Computed values

rev-vdW-DF2 run on HF* → F* + H* elementary step on the (112) facet of tetragonal WSi2 (Si termination, 16.9 F/nm² precoverage), cell cross-section 1.24 nm^2 (remark: the layer has a lower arrangement that the search missed; the surface itself rearranges; may include a further rebuilding of the surface) finished: stretched F-H bond length in the TS geometry (bond breaking) = 1.16 Å, ν_imag of the transition state (magnitude, slab frozen) = 913 1/cm, transition-state net Bader charge of the adsorbate = -0.37 e, ΔE_ZPE‡ for the forward reaction = -0.11 eV